Simulation summary

| compound | system | functional | volume [Å³/atom] |
|---|---|---|---|
| 211 MAX phase Ta$_{2}$AlC | +2.4% equibiaxial strain in (10$\bar{1}$0) | SCAN+rVV10 | 14.5 |